Computed values

Hg1 Mg1 Te2 (space group I4̄2d, #122)
functional: r2SCAN+rVV10
density: 5.83 g/cm³
energy above competing phases: 15 meV/atom
cohesive energy: 2.46 eV/atom

Cr1 Mg1 O12 P3 Ti1 (space group R3c, #161)
functional: r2SCAN+U
density: 3.17 g/cm³
energy above competing phases: 4 meV/atom

Ba7 Ca1 O72 Te8 W16 (space group Cm, #8)
functional: r²SCAN
density: 6.58 g/cm³
energy above competing phases: 6 meV/atom
cohesive energy: 5.81 eV/atom

Ag5 Ga3 Mg2 (space group P4/mmm, #123)
functional: r²SCAN
density: 7.62 g/cm³
energy above competing phases: 58 meV/atom
cohesive energy: 2.67 eV/atom
states at Fermi level: 0.26 per eV per atom

Cd5 Sc1 (space group Cmmm, #65)
functional: r²SCAN
density: 7.89 g/cm³
energy above competing phases: 11 meV/atom
cohesive energy: 1.72 eV/atom
states at Fermi level: 0.46 per eV per atom

Ga15 Pt1 Se40 (space group P1, #1)
functional: r2SCAN+rVV10
density: 5.10 g/cm³
energy above competing phases: 51 meV/atom
cohesive energy: 3.29 eV/atom

Hf5 Mn1 Zn4 (space group P4/mmm, #123)
functional: r²SCAN
density: 11.63 g/cm³
energy above competing phases: 19 meV/atom
cohesive energy: 4.31 eV/atom
states at Fermi level: 0.32 per eV per atom

C3 Cr2 Hf2 (space group C2/m, #12), spin polarization neglected
functional: r²SCAN
density: 10.20 g/cm³
cohesive energy: 6.62 eV/atom
states at Fermi level: 0.579 per eV per atom

As3 Ga5 Te3 (space group Cm, #8)
functional: r2SCAN+rVV10
density: 5.52 g/cm³
energy above competing phases: 26 meV/atom
cohesive energy: 3.27 eV/atom

C3 In4 (space group I4̄3d, #220)
functional: r2SCAN+rVV10
density: 6.18 g/cm³
cohesive energy: 3.87 eV/atom

Mg24Ni7FeO32 (space group Pm-3m)
functional: r2SCAN+U
density: 4.37 g/cm³
energy above competing phases: 4 meV/atom

Ta1 V1 (space group Cmmm, #65), spin polarization neglected
functional: r²SCAN
density: 12.16 g/cm³
cohesive energy: 6.22 eV/atom
states at Fermi level: 1.68 per eV per atom